Sc$_5$AlN$_6$ in Cm, No. 8 by GGA-PBEsol → bulk modulus 174 GPa